Calculated properties

crystal; system; theory; remark; result
atomic H on NH-precovered Ir(111) (7.8 NH/nm²); slab cell with a surface area of 1.03 nm²; optB88-vdW//rev-vdW-DF2; the same calculation in rev-vdW-DF2 missed its lab check on clean surfaces; "ΔE_form, H2(g) reference -0.47 eV; change in E_ads with respect to the pristine surface (positive = less strongly bound) 0.00 eV"
V_O near the a-HfO2/a-InGaZn4O7 interface; with the Fermi level at the a-InGaZn4O7 VBM and O2 molecules as reference state, 2.9 Å into a-InGaZn4O7 from interface 2, bonds to 1 gallium and 3 zinc; HSE; "one site in one model; not checked against measurements"; "E_f (q = +1) 0.90 eV; E_f (q = 0) 3.69 eV"
CCC adsorbed on Si-terminated TaSi2(10-12); -; RPBE//rev-vdW-DF2; "the same calculation in rev-vdW-DF2 missed its lab check; the surface itself rearranges"; formation energy w.r.t. CH4(g) + H2(g) 5.27 eV
N occupying the oxygen site in amorphous 1:1:4 In-Ga-Zn oxide; E_F = E_C, relative to ½N2 and ½O2, O site with Zn neighbors at 1.99, 2.03, 2.04 and 2.09 Å in the pristine host; HSE06 (relaxed in HSE06); "a learned potential made the glass; not checked against measurements, and a related check on crystals missed; one site in one model"; "E_f (q = +1) 5.58 eV; E_f (q = 0) 4.65 eV; E_f (q = -1) 3.54 eV"
Mo(N(CH3)2) adsorbed on Mo(321); -; r2SCAN+rVV10//rev-vdW-DF2; the same calculation in rev-vdW-DF2 missed its lab check; ΔE_f [Mo(s), CH4(g), NH3(g), H2(g) reference] 1.04 eV
Cl on O's site in amorphous InGaZnO4; at an O site originally bonded to Zn at 1.91 Å, In at 2.16 Å, In at 2.16 Å, In at 2.29 Å, Fermi level at the conduction band minimum, against ½Cl2 and ½O2; r²SCAN; "a learned potential made the glass; not checked against measurements; one site in one model"; E_f (q = +1) 2.47 eV
CCHCCHC adsorbed on the Ru(0001) surface; -; optB88-vdW//rev-vdW-DF2; the same calculation in rev-vdW-DF2 missed its lab check; formation energy w.r.t. CH4(g) + H2(g) 5.20 eV
F on O's site in amorphous Ga-Zn oxide (Ga:Zn = 1:5); at an O site originally bonded to Zn at 1.93 Å, Zn at 1.95 Å, Zn at 1.95 Å, Zn at 2.02 Å, Fermi level at the conduction band minimum, against ½F2 and ½O2; HSE; "a learned potential made the glass; not checked against measurements; one site in one model"; E_f (q = +1) -0.03 eV
oxygen interstitial defect in a-In-Ga-O, In/Ga = 1/2; site hosting a peroxide anion at net defect charge 0, cation–O distances 1.95 Å (Ga) and 2.36 Å (In) for one atom, 1.91 Å (Ga) and 2.17 Å (In) for the other, electron chemical potential at the CBM, ½O2 reference state; DD-PBE0; "a learned potential made the glass; not checked against measurements, and a related check on crystals missed; a single hole may be bound too weakly; one site in one model; includes a lasting rearrangement of the glass"; E_f (q = -1) -0.31 eV
Rh(cyclo[C(CHCH3)CHCHCHCH]) adsorbed on Rh(111) precovered with 4.0 N per nm²; slab cell with a surface area of 1.01 nm²; RPBE//rev-vdW-DF2; the same calculation in rev-vdW-DF2 missed its lab check on clean surfaces; formation energy referenced to solid Rh and gas-phase CH4 and H2 8.54 eV
SiHBr on Si-terminated C54-TiSi2(111); -; r2SCAN+rVV10//rev-vdW-DF2; the same calculation in rev-vdW-DF2 missed its lab check; reaction energy to form it from the gases SiH4, HBr and H2 -1.39 eV
CH3NCH adsorbed on Ni/Si-terminated NiSi(010) (axes b < a < c); -; r2SCAN+rVV10//rev-vdW-DF2; the same calculation in rev-vdW-DF2 missed its lab check; reaction energy to form it from the gases CH4, NH3 and H2 1.48 eV
an O vacancy near the interface of SiO2 on Si3N4; 1.5 Å into the amorphous SiO2 from interface 1, at a site bonded to 2 Si, Fermi level at the VBM of amorphous Si3N4, against O2 molecules; r²SCAN; "one site in one model; includes a wider rearrangement of the stack; not checked against measurements"; E_f (q = 0) 5.00 eV
interstitial N2 in a-Ga2O3; site beside a cavity, molecular N2 when q = 0, no metal–N bond at either end, n-type limit with E_F at the CBM, vs. N2 gas; HSE06 (relaxed in HSE06); "a learned potential made the glass; not checked against measurements; without dispersion; one site in one model"; E_f (q = 0) 0.79 eV
SiH2F adsorbed on W(110); -; RPBE//rev-vdW-DF2; the same calculation in rev-vdW-DF2 missed its lab check; reaction energy to form it from the gases HF, SiH4 and H2 -2.82 eV
AlHI adsorbed on Al-terminated γ-TiAl(110); -; RPBE//rev-vdW-DF2; "the same calculation in rev-vdW-DF2 missed its lab check; some starts fell apart, so it may be short-lived"; energy of formation from Al(s) and HI(g) -1.67 eV